Calculated properties

crystal & case & method & remark & Δ$_{r}$E for separately adsorbed species [eV] \\
\hline
reaction TiCpCl* → Ti(Cp)* + Cl* on Al-terminated Al3Ti(110) & - & r2SCAN+rVV10//rev-vdW-DF2 & this method puts whole depositions too far uphill & -0.07 \\
BH$_{2}$OC(CF$_{3}$)(CHC(CF$_{3}$)(O))* → hfac* + BH$_{2}$* on Ir(111) & hfac: hexafluoroacetylacetonate & RPBE//rev-vdW-DF2 & not checked against measurements; a bond is so stretched that an adsorbate may be little more than its pieces & 0.07 \\
Al(CH$_{3}$)$_{2}$* dissociation into Al(CH$_{3}$)* and CH$_{3}$* on Cu(111) & - & optB88-vdW//rev-vdW-DF2 & this method puts whole depositions too far uphill & 0.38 \\
CH$_{3}$N(CH)CH$_{3}$(ads) → CH$_{3}$N(C)CH$_{3}$(ads) + H(ads) on the W(110) surface & - & r2SCAN+rVV10//rev-vdW-DF2 & not checked against measurements & -0.70 \\